crystal	case	theory	remark	result
α-cristobalite SiO2(101) slab with 4.9 single Si–OH groups per square nanometer of surface	reaction O-H* + ZrCp(NMe2)3 → O-Zr(NMe2)3* + CpH (first ligand exchange), periodic cell with a 1.63 nm² cross section	rev-vdW-DF2//r²SCAN+rVV10	not checked against measurements; includes a rearrangement after desorption; other bonds change too	desorption energy E_des of the gaseous product -0.41 eV
Si(100)-(2×1), with one H on each dimer atom	etch step (*Si)2(*SiH)SiF + HF(g) + H2O(g) → (*Si)(*SiH)SiF2 + *SiH + H2O(g) (HF breaking the Si-Si back bond, with H2O as the proton's relay; doped with P; P in place of a subsurface Si, two bonds from the site), 1.18 nm² cell	r²SCAN+rVV10	not checked against measurements; a better way to the gas may need less; for very heavy doping, and the dopant's effect is uncertain by about 0.1 eV	desorption energy of the gas-phase product 0.41 eV